Calculated properties

[DFT-PBEsol] SrAu2Sn2 (P4/nmm), r2SCAN structure: G/A (ballistic) across (001) = 0.354 ×10¹⁵ S/m², G/A (ballistic) across (100) = 0.526 ×10¹⁵ S/m², G/A (ballistic) across (110) = 0.513 ×10¹⁵ S/m², G/A (ballistic) across (101) = 0.517 ×10¹⁵ S/m², G/A (ballistic) across (111) = 0.509 ×10¹⁵ S/m²
[DFT-r2SCAN] a-InGaZnO4, Ga atom (bonded to 4 O; 3.03 Å from the defect) at an O vacancy (charge 0; the missing O was bonded to 2 In and 1 Ga; nearest metals In at 1.9 Å, In at 1.9 Å, Ga at 3.0 Å, In at 3.1 Å and Ga at 3.5 Å) (remark: not checked against measurements; a learned potential made the glass; with the core hole its sign may differ): Ga 1s XPS binding energy shift (initial-state approximation) referenced to the mean of all Ga sites in the defect-free film = 0.38 eV, initial-state Ga 1s core-level shift (CLS) from the same atom's binding energy in the pristine structure = 0.53 eV
[r2SCAN+rVV10] parallel bilayer of PtS2 on H-MoTe2 in AbA CaB stacking, site letters run upward, cations lowercase and anions uppercase, layers constrained to equal in-plane lattice constants (remark: not checked against measurements): E_VBM(K) − E_vac (top side) = -5.274 eV, layer-projected weight of the valence band maximum (VBM) on layer 1 from the bottom = 99 %, layer-projected weight of the valence band maximum (VBM) on layer 2 from the bottom = 1 %, EC − E_vac,top at 0.70 of the Γ→K path = -4.664 eV, CBM weight on layer 1 from the bottom = 5 %, CBM weight on layer 2 from the bottom = 95 %
[DFT-r2SCAN] additional lithium atom in an a-C:H matrix with 36 atomic percent hydrogen, q = 0, cell-to-cell mean (remark: the glass is a bond-switching model; charge or spin leaves the guest in some cells): QTAIM charge of Li at the transition state of migration = 0.90 e, M_tot (migration transition state) = 1 μ_B, dNN(Li) at the migration transition state = 1.76 Å, strain energy of the amorphous host at the migration saddle point = 0.72 eV
[r2SCAN on HSE06 geometries] diamond cubic Si (Fd-3m), Sn on Si's site next to interstitial H, charge 0, spin 1/2, about C3v symmetry, nucleus: Si with 4 Si at 2.35 to 2.36 Å, 6.02 Å from the atom with the most spin, mean of 3 alike (remark: this charge is never the stable one; sensitive to the k-mesh): local spin population from Voronoi analysis = 0.012 electrons
[RPBE//rev-vdW-DF2] conversion of cyclo[CH(CH3)CH2CH2CH2CH2]* to cyclo[C(CH3)CH2CH2CH2CH2]* + H* over PtSi(011) (Si-terminated, axes chosen so that b < a < c) (remark: further bonds break past the saddle; the reactant is unbound in this method, so this means little): forward activation barrier from the adsorbed reactant = 1.00 eV
[B2GP-PLYP-D3(BJ)//ωB97X-D3(BJ)] capture of a free electron by vapor-phase V(OH)4 with dissociation to V(OH)3⁻ + OH (remark: not checked against measurements): 0 K thermochemical threshold energy = 3.12 eV
[B3LYP-D4/C-PCM with no outer waters] [BiCl(OH)(H2O)4]⁺ cation in water, pentagonal pyramidal, singlet: oxygen–hydrogen bond length for the most positive hydrogen = 0.972 Å, E_ZPE = 287.8 kJ/mol, CN(Bi) = 6
[ωB97X-D3(BJ)] gaseous CoCp(OH2), name: aqua(cyclopentadienyl)cobalt: shortest Co–C bond length (central atom to ligand) = 2.118 Å, center-to-ligand d_max(Co–C) = 2.167 Å, d(Co–O) = 2.076 Å, Cp(centroid)–Co–O angle = 157 °
[transition-state theory on HSE06-D3(BJ)//r2SCAN+rVV10] β-Si3N4(0001) with 6.0 NH2 and 6.0 NH per nm², reaction N-H* + SiH3(NSi2H6) → N-SiH3* + disilazane (first ligand exchange), 1.50 nm² cell (remark: r2SCAN+rVV10 missed its lab check on barriers; a higher saddle may lie on the way; a lower path may exist): lg(r/s⁻¹) per free surface site, gas → TS, 1 Torr, 100 °C = -4.7, lg(r/s⁻¹) per free surface site, gas → TS, 1 Torr, 200 °C = -3.9, lg(r/s⁻¹) per free surface site, gas → TS, 1 Torr, 300 °C = -3.3, lg(r/s⁻¹) per free surface site, gas → TS, 1 Torr, 400 °C = -2.9, log k (base 10, s⁻¹) referenced to the adsorbed state, T = 100 °C = 0.0, log k (base 10, s⁻¹) referenced to the adsorbed state, T = 200 °C = 2.4
[transition-state theory on optB88-vdW//r2SCAN+rVV10] bare copper(111), tetrakis(dimethylamido)hafnium adsorbed on a full inhibitor layer of butylphosphonic acid (bound by BuPO3H2 → PC4H10O3* + ½ H2; 5.4 per nm²), cell footprint 1.48 nm², gas pressure set to 10 Pa (remark: not checked against measurements; with estimated vibrations): log10 θeq of the intact molecule at 250 °C, neglecting reactions = -8.9
[transition-state theory on r2SCAN+rVV10] ZrSiO4 (amorphous), reaction Si-O + H2O → Si-OH + H-O of one molecule with one Si-O bond, one site chosen for a low-lying TS, bond length 1.64 Å, attacked Si neighbors: 4 O, leaving O neighbors: 1 Si + 2 Zr, angles to the bond: 100°, 137° (remark: not checked against measurements; a learned potential made the glass; other bonds change too; may be several orders of magnitude too high; the search is unsure in glasses with a metal; the highest of 2 saddles; includes the molecule's move from another atom, where it may react more easily; the attacked bond doesn't fully break; no tunnelling or back reaction): log10 rate coefficient (s⁻¹, molecule already at the bond, 25 °C) = -5.7
[DFT (LDA)] TiO2:Al,F (rutile, 1 Al_Ti + 1 F_O in 8 f.u.), most stable candidate in the search, 0% biaxially strained (001) layer with monoclinic Cm symmetry (remark: not checked against measurements): strain energy referenced to the fully relaxed, stress-free cell = 0.0 meV per formula unit, avg. in-plane stress (tensile +, compressive −) = 0.0 GPa
[DD-PBE0 on HSE06 geometries] zinc-blende SiC, (O(C)–V(C)) defect complex, 3C polytype, charge +1, spin 1/2, about Cs symmetry, nucleus: Si with 4 C at 1.88 to 1.89 Å, 3.05 Å from the atom with the most spin, mean of 2 alike (remark: the isotropic part lacks core polarization): isotropic part of the ²⁹Si hyperfine tensor = -16.3 MHz, anisotropic ²⁹Si hyperfine constant b (A∥ = a + 2b) = -2.37 MHz
[DD-PBE0 on r2SCAN+rVV10 geometries] (Y + V)-doped rutile TiO2 (8-f.u. cell, Ti sites substituted with 1 Y and 1 V), lowest-energy arrangement identified, zero stress, space group Cm (No. 8) (remark: not checked against measurements; functionals give different forms of the rutile cell): calculated E_gap = 3.28 eV
[DFT-r2SCAN] ferroelectric orthorhombic HfO2, (V(O)–V(O)) defect complex, most stable configuration of each charge state (remark: not checked against measurements): Ω_rel at q = 0 = -4.3 Å3, slope of the defect formation energy versus biaxial strain in the (001) plane (tensile positive) for charge state 0 = 21 meV/%, ∂E_form/∂ε for [100] uniaxial loading with free lateral relaxation, tensile strain positive, charge 0 = 7 meV/%
[transition-state theory on ωB97M-V//r2SCAN+rVV10] α-AlF3 (11-20), ligand transfer F* + Al(CH3)3 → CH3* + AlF(CH3)2, which hands CH3 to a top Al atom (originally bonded to 5 F), cell area 1.39 nm² (remark: r2SCAN+rVV10 missed its lab check on barriers; a higher saddle may lie on the way; the products lie above the transition state): common logarithm of the elementary-step rate constant in s⁻¹ at 150 °C, referenced to the adsorbed state = 10.2, common logarithm of the elementary-step rate constant in s⁻¹ at 250 °C, referenced to the adsorbed state = 10.8, common logarithm of the elementary-step rate constant in s⁻¹ at 350 °C, referenced to the adsorbed state = 11.2
[RPBE on r2SCAN+rVV10 geometries] one Ga atom on suspended single-layer 1H-MoS2 with a pair of neighbouring V_S in the upper face (remark: not checked against measurements): through-layer migration barrier for an atom landing on the upper face, relative to its landing site = 3.88 eV, Eb(bottom→top) through the sheet, referenced to the landing site = 3.70 eV
[ωB97M-V//ωB97X-D3(BJ)] gaseous RuH(CO)3, name: tricarbonylhydridoruthenium (remark: not checked against measurements): vertical ionization potential = 8.87 eV, adiabatic IE = 7.20 eV, VDE of the anion = 2.92 eV
[r2SCAN+rVV10] monoclinic (P21/c) HfO2 with In on 6.25% of the cation sites and Ta on 6.25% of the cation sites, stress-free, one quasi-random Hf28In2Ta2O64 cell: monoclinic angle β = 99.1 °, unit-cell volume per cation site = 34.21 Å3
[ωB97M-V//ωB97X-D3(BJ)] gaseous SiH(NEt2)2⁺, cation of: bis(diethylamido)hydridosilicon: spin multiplicity of the ground state = 1
[B2GP-PLYP-D3(BJ)//ωB97X-D3(BJ)] H⁻ formation from gaseous FeH(CO) by electron-induced ion-pair dissociation, leaving Fe(CO)⁺ (remark: not checked against measurements; spin-contaminated): 0 K thermochemical threshold energy = 9.24 eV
[HSE06 on r2SCAN geometries] amorphous In-Ga-Zn oxide (In:Ga:Zn = 2:1:1), O atom (bonded to 2 In and 2 Zn; 3.80 Å from the defect) at an O vacancy holding two H (charge +2; as one H on metal and a hydroxyl; the missing O was bonded to 2 In and 2 Zn; nearest metals Zn at 1.9 Å, In at 2.2 Å, In at 2.2 Å, Zn at 2.6 Å and Zn at 3.5 Å) (remark: such values missed their lab check; a learned potential made the glass): ¹⁷O NMR quadrupolar coupling parameter C_Q = 3.01 MHz
[a collision-limit estimate on CCSD(T)//PBE0-D3(BJ)] gas-phase reaction Hf(MeCp)Br3 → Hf(MeCp)Br2 + Br (remark: not checked against measurements): log10 of the upper-bound first-order rate constant (s⁻¹) in the high-pressure limit at 200 °C = -29.3, log10 of the upper-bound first-order rate constant (s⁻¹) in the high-pressure limit at 300 °C = -21.2, log10 of the upper-bound first-order rate constant (s⁻¹) in the high-pressure limit at 400 °C = -15.5
[rev-vdW-DF2] SiHBr3* → SiBr3* + H* on C49 TiSi2(021) (Si-terminated, a < c < b setting) (remark: this method missed its lab check): forward activation barrier from the adsorbed reactant = 0.11 eV, transition-state energy relative to the gas-phase reactant = -0.31 eV
[optB88-vdW//rev-vdW-DF2] bimolecular surface reaction of Al(CH3)3 and MoOCl4 adsorbates to Al(CH3)3Cl and MoOCl3 adsorbates on the (110) face of molybdenum (remark: this method puts whole depositions too far uphill; a pose with a barely broken bond is lower): reaction energy with each species adsorbed separately = -0.03 eV
[rev-vdW-DF2] N(CH3)2* → CH3NCH2* + H* on the Si-terminated Mo3Si(110) surface: C-H bond length in the transition state (breaking bond) = 1.56 Å, rigid-slab imaginary frequency at the first-order saddle point, given as a positive number = 1011 1/cm, net Bader charge of the adsorbate at the transition state = -0.97 e, ZPE correction to Ea,fwd = -0.16 eV
[PBEsol ΔSCF on r2SCAN geometries] wurtzite AlN (P63mc), C on Al's site, charge +1, atom: C with 4 N at 1.57 to 1.59 Å, part of the defect (remark: such values missed their lab check): C 1s core-level shift with respect to C_N in the -1 charge state = 9.01 eV
[ωB97M-V/C-PCM//B3LYP-D4] the aqueous oxidation of the Si-Si bond of SiH3-SiH3 (a cluster model of silicon) by H2O2 with HF, 3 further explicit waters, etchant at 1 mol/L, its parts already together, one-step oxidation (remark: this method missed its lab check; the change with temperature is unreliable): log₁₀(k_TST/s⁻¹) per bond (80 °C, [preassociated etchant] = 1 M) = -9.6
[B2GP-PLYP-D3(BJ)//ωB97X-D3(BJ)] Cl⁻ formation from gaseous GeCl2(NH2) by electron-induced ion-pair dissociation, leaving GeCl(NH2)⁺ (remark: not checked against measurements): 0 K thermochemical threshold energy = 7.86 eV
[r2SCAN+rVV10//rev-vdW-DF2] CH3C(CH)N* dissociation to CH2C(CH)N* + H* over the hexagonal MoSi2(10-11) surface with Si termination (remark: the same calculation in rev-vdW-DF2 missed its lab check): forward activation barrier from the adsorbed reactant = 1.09 eV
[a collision-limit estimate on CCSD(T)//PBE0-D3(BJ)] gas-phase reaction Si(nPr)F3 → SiF3 + nPr (remark: not checked against measurements): log10 of the upper-bound first-order rate constant (s⁻¹) in the high-pressure limit at 200 °C = -25.5, log10 of the upper-bound first-order rate constant (s⁻¹) in the high-pressure limit at 300 °C = -17.6, log10 of the upper-bound first-order rate constant (s⁻¹) in the high-pressure limit at 400 °C = -12.0